Calculated properties

Formula & Space group & System & Method & Remark & Result \\
\hline
Li3HfZr2Se6 & P-31m & - & DFT-PBEsol & - & energy of formation -1.38 eV per atom \\
YRh$_{4}$CuGa$_{2}$ & P4/mmm & - & DFT-r2SCAN & - & volume 14.7 Å³ per atom \\
KNa$_{2}$Au$_{3}$SbP & R3m & +0.8% (0001) biaxial strain & DFT-HSE06 & - & calculated band gap 0.85 eV \\
Sn$_{3}$Ge$_{5}$ & Amm2 & - & DFT-HSE06 & - & volume 27.4 Å³ per atom \\
In$_{4}$BiSb$_{3}$ & I4mm & at p = 2 GPa & DFT-r2SCAN & - & density of states within about 0.2 eV of the Fermi level 0.260 states/eV per atom \\
MgPb2I6 & C2/m & +3% uniaxial strain along [010], other dimensions held & PET-MAD-S 1.6+D3(BJ) (machine-learned potential) & without LO-TO splitting & top optical phonon 208 cm⁻¹ \\
Pd2Cd5Ag & Cmmm & - & DFT (LDA) & - & volume 17.1 Å³ per atom \\
Hf$_{2}$CoN & Cmcm & - & DFT-PBEsol & - & volume 13.5 Å³ per atom \\
ZrAuAl & F$\bar{4}$3m & -1% (001) biaxial strain & DFT-r2SCAN & - & calculated smallest direct gap 0.661 eV \\
YTiSi & P4/nmm & - & DFT-r2SCAN & - & energy of formation -0.73 eV per atom \\
LaCuP & P63/mmc & on the lattice of LaRhP & WC & doubtful: the average over energy may be far from the value at the Fermi level itself, and can even change the other way & density of states within about 0.2 eV of the Fermi level 0.816 states/eV per atom \\
Mo$_{2}$CuRh & I4/mmm & - & optPBE-vdW & - & energy of formation 0.08 eV per atom \\